- Y2Ni3AuSi4 in P-4m2: r2SCAN mean Bader basin volume (Y) 14.4 Å³, mean Bader basin volume (Ni) 14.8 Å³, mean Bader basin volume (Au) 21.9 Å³, mean Bader basin volume (Si) 14.9 Å³